r2SCAN+rVV10 gives tetragonal GeO2(100) on top of orthorhombic Ag2SO4(111) a separation work of 0.36 J/m^2, a shortest interatomic distance across the interface of 2.42 Å and a dipole potential step across the interface of 0.25 eV.